Simulation summary

According to DFT-PBEsol, Ag<sub>2</sub>Cu<sub>7</sub> (space group I4/mmm) has a cell volume per atom of 12.6 Å³ per atom. According to DFT-r2SCAN, In<sub>3</sub>Al<sub>2</sub>P<sub>3</sub>Sb<sub>2</sub> (space group Cm) has a cell volume per atom of 27.1 Å³ per atom. At the optPBE-vdW level, ScPdCu4 (space group F-43m) shows a cell volume per atom of 14.0 Å³ per atom. At the MACE-MPA-0 (machine-learned potential) level, ZnCdAc<sub>4</sub>O<sub>8</sub> (space group Cmmm) shows a cell volume per atom of 16.0 Å³ per atom. At the HSE06+D3 level, Zr<sub>2</sub>S<sub>3</sub>OI<sub>4</sub> (space group P1) shows a cell volume per atom of 30.6 Å³ per atom. At the MACE-MPA-0+D3(BJ) (machine-learned potential) level, RbCdInI<sub>6</sub> (space group P312) (remark: doubtful: it relaxed to a cell whose proportions differ from the given one's by over 8%) shows a cell volume per atom of 42.7 Å³ per atom. According to PET-OMat-S (machine-learned potential), Ba2VSe3S (space group P21) has a cell volume per atom of 31.0 Å³ per atom. According to DFT-r2SCAN, BeHg<sub>4</sub>Se<sub>3</sub>S<sub>2</sub> (space group Imm2) has a cell volume per atom of 25.4 Å³ per atom. According to DFT-r2SCAN, Ga<sub>2</sub>Al<sub>3</sub>N<sub>5</sub> (space group C2/m) has a cell volume per atom of 8.7 Å³ per atom. According to PET-OMat-S (machine-learned potential), InGa (space group Cmmm) has a cell volume per atom of 23.3 Å³ per atom. At the PET-OMat-S (machine-learned potential) level, Zn<sub>2</sub>Ge<sub>2</sub>SbP<sub>3</sub> (space group C2) shows a cell volume per atom of 22.5 Å³ per atom. According to r²SCAN+D3(BJ), Ag2BiSbO2S2 (space group Imma) has a cell volume per atom of 17.1 Å³ per atom.